Calculated properties

| Compound | Symmetry | Case | Method | Remark | Result |
|---|---|---|---|---|---|
| NH2/NH-bearing a-Si3N4 + 3.4 HF(ads)/nm² in a rearranged geometry | - | 1.16 nm² cell | r2SCAN+rVV10 | a rebuilt layer, which a real surface needn't reach; one patch of a glass that a learned potential made | no. of broken back bonds (whole cell) 5 |
| phosphorus–oxygen bond rupture in a cluster model of P2O5–SiO2 glass, PO(OH)2-OSi(OH)3, on reaction with the HF2⁻ anion in aqueous media | - | 3 further explicit waters, etchant at 1 mol/L, associative path | ωB97M-V/SMD//B3LYP-D4 | this method missed its lab check | relative Gibbs energy of the pre-reactive complex (25 °C, separated reactants as zero) -25.7 kJ mol⁻¹; G(TS1) − G(separated reactants) for P–F bond formation with H transfer at 25 °C 75.6 kJ mol⁻¹; Gibbs free energy of the intermediate (adduct) relative to the separated reactants at 25 °C 56.8 kJ mol⁻¹; ΔG‡ of TS2 (P–O scission with 3 H transfers, 25 °C) measured from the separated reactants 75.5 kJ mol⁻¹; product-complex free energy at 25 °C, referenced to the free reactants -17.4 kJ mol⁻¹ |
| gas-phase dissociative electron attachment e⁻ + SiH3(NMe2) → SiH3⁻ + NMe2 | - | - | ωB97M-V//ωB97X-D3(BJ) | not checked against measurements | thermodynamic threshold energy at 0 K 2.39 eV |
| hexagonal La2O3 | P-3m1 | v_La-v_O, charge -2, spin 1/2, on the O site with 4 La at a mean 2.39 Å, about Cs symmetry, nucleus: La with 7 O at 2.37 to 2.73 Å, 6.17 Å from the atom with the most spin | DD-PBE0 on HSE06 geometries | the isotropic part lacks core polarization | A_iso(¹³⁹La) 20.7 MHz; anisotropic ¹³⁹La hyperfine coupling constant b (A∥ = a + 2b) 2.01 MHz |